Computed values

Cu2 Si1 Sr1 (space group P63/mmc, no. 194) was studied in HSE, where its calculated band gap equals 0.00 eV.